Crystal, Space group, System, Functional, Result
InAl₃P₂As₂, Pmm2, -, PET-OMat-S (machine-learned potential), cell volume per atom 23.5 Å^3/atom
Mg₅ZnS₃Se₃, R3, -, PBEsol, cell volume per atom 23.7 Å^3/atom
In2Al3P5, I-4m2, on the lattice of In2Al3As5, WC, calculated E_g 1.25 eV
VGeP, P4/nmm, -, PET-MAD-S 1.6 (machine-learned potential), bulk elastic modulus 154 GPa